Calculated properties

Calculations on Al₅P₂Sb₃ (Imm2) with PBEsol yield a mean electron effective mass of 0.36 m_e.
With vdW-DF2, we obtain for a neutral tellurium vacancy in a sheet of Mo₂Se₃Te (supercell of 36 atoms) (remark: doubtful) an ionization energy of 5.77 eV.
With HISS, we obtain for a germanium atom occupying a palladium lattice site in B2 CuPd (on 1 of 16 sublattice sites) (remark: doubtful) a density of states within about 0.4 eV of the Fermi level of 0.191 states/eV per atom.
Calculations on a neutral calcium vacancy in Au₃YCa₂ (Cmmm) (supercell of 24 atoms) with vdW-DF2 yield a density of states within about 0.4 eV of the Fermi level of 0.672 states/eV per atom.
Calculations on In₃CuAgAu (C2/m) with HSE12s yield a density of states within about 0.4 eV of the Fermi level of 0.290 states/eV per atom.
With r2SCAN+D3(BJ)-ATM, we obtain for a neutral fluorine interstitial in IrCs₃F₆ (C2/m) (supercell of 30 atoms) (remark: doubtful: differences from other cells or methods may come from unequal k-meshes, smearings or other settings) a largest spin moment on one atom of 0.466 μB.
With SCAN, we obtain for zirconium orthogermanate (ZrGeO₄) (I4₁/amd) a formation energy of -2.83 eV/atom.
With PBEsol, we obtain for Ni₃Cu₂Co₂ (P1̄) a net magnetic moment of 0.70 μB/atom.
Calculations on Sn₃Ba (I4/mmm) with r²SCAN yield a density of states within about 0.4 eV of the Fermi level of 0.460 states/eV per atom, a shear modulus (Hill average) of 23.88 GPa, a Young's modulus (Hill average) of 59.31 GPa, an elastic constant C11 of 72.43 GPa, an elastic constant C12 of 20.87 GPa and an elastic constant C13 of 22.85 GPa.
With LDA, we obtain for a (1 0 0)-oriented surface of Rh₅Nb (Cmmm) (7.7-Å-thick slab) a work function of 4.83 eV.
Calculations on a (0001)-oriented surface of In₃ZnAg₃ (P6₃/mmc) (4.5-Å-thick slab) with r2SCAN+D3(BJ)-ATM (remark: doubtful) yield a density of states within about 0.2 eV of the Fermi level of 0.539 states/eV per atom.
Calculations on V₂BiAlO₈ (P1̄) with r²SCAN yield a density of 5.660 g/cm³, a mean distance to the nearest neighbour of 1.798 Å, a lattice constant a of 4.762 Å, a lattice constant b of 5.943 Å, a lattice constant c of 9.930 Å and a mean distance from Al to its 5 nearest neighbours of 1.866 Å.
Calculations on the (11-20) surface of Pb4SSe2Te (R3m) (4.3 Å film) with r²SCAN yield an electron affinity of 3.15 eV.
Calculations on Cl substituting for S (site 2 of 4) in MnSb2S4 (P-1) (1 in 16) with TM (remark: not the ground state; doubtful: the moment doesn't fit the electron count, so bands are partly filled on this k-mesh) yield a net spin moment of the cell of 20.18 μB and a largest spin moment on one atom of 4.314 μB.
Calculations on La2Pd4BiSb3 (P-4m2) with r2SCAN+SOC yield a density of states within about 0.4 eV of the Fermi level of 0.408 states/eV per atom.
Calculations on neutral antisite scandium on the yttrium sublattice (site 1 of 2) in InScY₂N₄ (Pmm2) (supercell of 32 atoms) with r²SCAN yield a computed widest gap near the Fermi level of 1.208 eV and a computed gap between filled and empty levels of 1.208 eV.
With PBEsol, we obtain for a tellurium atom occupying an indium lattice site in indium monoantimonide (InSb) (P3m1) (on 1 of 18 sublattice sites) (remark: doubtful) a net spin moment of the cell of 0.250 μB and a largest spin moment on one atom of 0.053 μB.
Calculations on a (0 0 1)-oriented surface of Zn₃Ni₄Mn₂ (C2/m) (22.1-Å-thick slab) with AM05 (remark: doubtful: it includes the strain energy of another functional's geometry) yield a surface energy of 2.26 J/m2.
With HSE06, we obtain for Bi₂ScS₄Cl (C2/m) a computed band gap of 2.65 eV.
Calculations on CoIrSc₂ (Fm3̄m) with HISS yield a computed band gap of 0.00 eV.
Calculations on the (110) surface of VW (P4/nmm) (8.7 Å film) with PET-OMAD-S (machine-learned potential) yield a surface energy of 3.14 J/m2.
Calculations on AlAg₄Cu₄ (Cm) with EAM (force field) yield an elastic Debye temperature of 269.3 K.
With WC, we obtain for Mo substituting for Si in ZnSiO3 (Ibam) (1 in 8) a net spin moment of the cell of 2 μB and a largest spin moment on one atom of 1.453 μB.
Calculations on neutral interstitial copper in AlNaPH (P6₃mc) (supercell of 72 atoms) with r²SCAN (remark: doubtful) yield a net spin moment of the cell of 0.157 μB and a largest spin moment on one atom of 0.001 μB.